Compound  Space group  Case  measured  Functional  Remark  top zone-centre optical mode [cm⁻¹]
zincblende CdSe  F-43m  under 4 GPa pressure  CdSe (zincblende, F-43m) at ambient pressure: zone-centre TO phonon = 169 cm⁻¹ (300 K)  PET-OMAD-S (machine-learned potential)  without LO-TO splitting  188
WMoN2  Pmm2  +1.5% uniaxial strain along [010]  -  DFT (r2SCAN)  without LO-TO splitting  588